DFT results

According to r2SCAN, pyrochlore La2Hf2O7 has a distance to the next valence band of 0.00 eV.

According to r2SCAN, BaAg2Hg2O4 [P4/nbm] has a distance to the next valence band of 0.30 eV.

At the r²SCAN+rVV10 level, RbBaAsS4 [P21/m] shows a distance to the next valence band of 0.14 eV.

At the r2SCAN level, RbLiSi2O5 [P21] shows a distance to the next valence band of 0.00 eV.

According to r²SCAN+rVV10, CsLiZnTe2 [I-4m2] has a distance to the next valence band of 0.00 eV.

According to r2SCAN, Sr2HfO4 [P42/ncm] has a distance to the next valence band of 0.00 eV.

At the r²SCAN+rVV10 level, Tl2GaPaCl8 [P2/m] shows a distance to the next valence band of 0.42 eV.

At the r²SCAN+U level, CoPtTaO6 [P42nm] shows a distance to the next valence band of 0.00 eV.

According to r2SCAN, Sc2OSe2 [C2/m] has a distance to the next valence band of 0.02 eV.

At the r²SCAN+rVV10 level, Cs5OCl2F [Cmc21] shows a distance to the next valence band of 0.00 eV.

At the r2SCAN level, Na5Sm4Si4O16F [I-4] shows a distance to the next valence band of 0.00 eV.

At the r2SCAN level, InGaMoO6 [P42nm] shows a distance to the next valence band of 0.25 eV.

According to r2SCAN, Cs2CaTa2O7 [I4/mmm] has a distance to the next valence band of 0.00 eV.

According to r²SCAN+rVV10, Rb3PaS8 [I-42m] has a distance to the next valence band of 0.28 eV.

According to r²SCAN+rVV10, Ba3Al2Se6 [C2/c] has a distance to the next valence band of 0.15 eV.

At the r2SCAN level, KNa2RhF6 [P21/c] shows a distance to the next valence band of 0.00 eV.

At the r²SCAN+rVV10 level, LuScCCl2 [P3m1] shows a distance to the next valence band of 0.00 eV.

According to r²SCAN+rVV10, TlAlCl4 [Pnma] has a distance to the next valence band of 0.00 eV.

According to r2SCAN, K2TlScF6 [R-3] has a distance to the next valence band of 1.55 eV.

At the r2SCAN level, KNaGeO3 [Pna21] shows a distance to the next valence band of 0.00 eV.

At the r²SCAN+rVV10 level, Cu2SiTe3 [Cc] shows a distance to the next valence band of 0.06 eV.

At the r²SCAN+rVV10 level, C3H10Cl2N2O4 [P-1] shows a distance to the next valence band of 0.01 eV.

At the r²SCAN+rVV10 level, C32H34N2O2S2 [P-1] shows a distance to the next valence band of 0.65 eV.

According to r2SCAN, Be2GeSiAs4 [I-4] has a distance to the next valence band of 0.00 eV.

At the r²SCAN+rVV10 level, Cs2(OH)Br [P21/m] shows a distance to the next valence band of 0.00 eV.

According to r2SCAN, LaAl3H12 [R-3m] has a distance to the next valence band of 0.00 eV.

According to r²SCAN+rVV10, C19H24N4O3 [P1] has a distance to the next valence band of 0.04 eV.

According to r²SCAN+rVV10, C19H15ClN4O [Cc] has a distance to the next valence band of 0.02 eV.

According to r2SCAN, Cs3TlF6 [I4/mmm] has a distance to the next valence band of 0.41 eV.

At the r2SCAN level, La6Al2SiS14 [P3] shows a distance to the next valence band of 0.05 eV.

At the r²SCAN+rVV10 level, K3Y2ScS6 [C2/m] shows a distance to the next valence band of 0.00 eV.

According to r2SCAN, SrMgAsH [P4/nmm] has a distance to the next valence band of 0.04 eV.